Calculated properties

crystal & case & method & remark & result \\
\hline
Σ3 (111)[1$\bar{1}$0] symmetric tilt CSL boundary in CsCl-type NiAl with Al substituted by Ag & substitutional at the most open Al site, one solute per 0.57 nm² & r²SCAN & not checked against measurements & ΔE$_{seg}$ from a substitutional site in bulk NiAl (negative = attractive) -0.39 eV \\
elementary step MoO$_{2}$Br$_{2}$* → MoO$_{2}$Br* + Br* on the Si termination of Mo$_{3}$Si(110) at 17.7 nm⁻² Mo precoverage & periodic surface cell of 1.35 square nanometres & rev-vdW-DF2 & this method missed its lab check on clean surfaces' barriers; it may split as it lands & intrinsic activation energy of the surface step, from the adsorbed reactant 0.06 eV \\
otherwise adsorbate-free InN(11$\bar{2}$0) surface & reaction H2O(g) + H* → OH* + H2(g) (exchange with a surface group; the molecule's H atom bonds to the surface group's H atom, and the rest of the molecule stays on the surface) at a surface In atom, 1.40 nm² simulation cell & rev-vdW-DF2//r2SCAN+rVV10 & not checked against measurements; a higher saddle may lie on the way; the barrier may be largely the molecule's release from another site; the saddle covers only part of the step & E$_{a}$ from the adsorbed state 1.34 eV; TS energy vs. separated reactants -0.04 eV; activation energy of the reverse reaction starting from the adsorbed products 0.06 eV; ΔE‡_overall, largest rise from any state to a subsequent one, desorption step included 1.35 eV \\
TiN(111) with 1 ML O in the next-layer N positions and H on one third of the O & band of the rock of CH3 bonded to Si (the highest in wavenumber of 3 such; 3 modes per cell) at the reacting site after the step O-H* + SiMe3(NMe2) → O-SiMe3* + HNMe2, slab model with a cell area of 0.9 nm² & GGA-PBEsol & not checked against measurements; an idealized termination; the product may have lower forms & integrated IR absorption intensity per cell, polarised along the surface normal 88 km/mol \\
a-HfO$_{2}$ & reaction Hf-O + H2S → Hf-SH + H-O of one molecule with one Hf-O bond, at one 2.08 Å bond picked for a low transition state and for a low product, with the attacked Hf bonded to 6 O, and the leaving O to 3 Hf at angles of 106° and 147° to the bond, in the product & r2SCAN+rVV10 & a learned potential made the glass; other bonds change too; the attacked bond doesn't fully break & Hf–O distance (attacked atom to leaving atom) 2.28 Å; Hf–S distance (attacked atom to the molecule's S) 2.67 Å; S(molecule)–H(transferred) distance 3.94 Å; interatomic distance between the departing O and the migrating H 1.00 Å \\
a-In–Ga–Zn–O with cation ratio In:Ga:Zn = 2:1:1 & O atom (bonded to 3 In and 1 Ga; 3.38 Å from the defect) at an O vacancy holding one H (charge +1; as H on metal; the missing O was bonded to 1 In, 2 Ga and 1 Zn; nearest metals Ga at 1.8 Å, Zn at 1.8 Å, In at 2.2 Å, Ga at 2.9 Å and In at 3.7 Å) & HSE06 on r2SCAN geometries & such values missed their lab check; a learned potential made the glass; the sign means little, as η is near 1 & C_Q(¹⁷O) -3.82 MHz \\
bare (110)-oriented molybdenum surface & surface Mo atom (bonded to H and 10 Mo; level with the adsorbate-free surface's top heavy atom) beside intact adsorbed Ta(NtBu)(NEt2)3, θ = 0.65 nm⁻² & r2SCAN ΔSCF on r2SCAN+rVV10 geometries & its lab check passed, but had no case like this & Mo 3d5/2 core-level binding energy relative to E$_{F}$ (calibrated against one experimental peak) 227.62 eV; ΔBE(Mo 3d5/2) vs. the substrate peak -0.27 eV; initial-state component of the Mo 3d5/2 binding energy shift with respect to the substrate line -0.15 eV; Mo 3d5/2 final-state shift vs. the substrate line -0.12 eV \\
Ni(CH2CHCH2)Cp adsorbed on Ni-terminated δ-Ni2Si(100) (axes b < a < c) precovered with 7.6 H per nm² & periodic surface cell of 1.05 square nanometres & RPBE//rev-vdW-DF2 & the same calculation in rev-vdW-DF2 missed its lab check on clean surfaces & formation energy with respect to gas-phase allyl(cyclopentadienyl)nickel 0.27 eV \\
initially bare cubic TaN(100), then modified (added F: 5.2 per nm²) & recoil ejection of F from the surface, one trajectory with 6.21 eV imparted along the outward normal to the topmost atom, F, held to the surface by 1 F-Ta bond, 0.77 nm² surface cell at 0 K & r2SCAN molecular dynamics & the fragment may still share charge with the slab where its flight was stopped & max. F restoring force 3.59 eV/Å; height gained by the fluorine atom at the force maximum 0.53 Å; trajectory angle to the surface normal upon detachment of the fluorine 4 degrees; kinetic energy of F parallel to the surface at the moment of escape 0.00 eV; E$_{kin}$ of the slab at the instant the ejected F clears the surface 0.08 eV; Δr$_{max}$ of the slab atoms as the ejected F comes clear 0.21 Å \\
regular silicon-silicon bond near the interface of SiO$_{2}$ on Si$_{0.75}$Ge$_{0.25}$(001) biaxially strained to match silicon & 1.5 Å into the Si0.75Ge0.25 from interface 1, total charge 0, reaction: Si-Si + HF → Si-F + H-Si & RPBE & one path at one site in one model; not checked against measurements & forward reaction barrier 0.07 eV; activation energy for the reverse reaction, E$_{a}$,r 1.64 eV; reaction energy, ΔE -1.57 eV \\
a-In–Ga–Zn–O with cation ratio In:Ga:Zn = 1:1:4 & O atom (bonded to 1 Ga and 2 Zn; 3.73 Å from the defect) at interstitial H (charge +1; as a hydroxyl; nearest metals Zn at 2.4 Å, Ga at 2.4 Å, Zn at 2.6 Å, In at 2.7 Å and Ga at 3.3 Å) & r²SCAN & not checked against measurements; a learned potential made the glass; includes a lasting rearrangement of the glass; without the cell's charged background, about 0.2 eV higher per unit of positive charge; with the core hole its sign may differ & initial-state ΔBE(O 1s) vs. the O mean in the defect-free film -0.17 eV; initial-state oxygen 1s core-electron binding energy minus that of the same atom without the defect 0.06 eV \\
gas-phase ligand exchange Nb(N(CH3)2)5 + AlH(CH3)2 → NbH(N(CH3)2)4 + Al(N(CH3)2)(CH3)2 & - & PW6B95-D3(BJ)//ωB97X-D3(BJ) & not checked against measurements & 298 K reaction enthalpy -30.0 kJ mol⁻¹ \\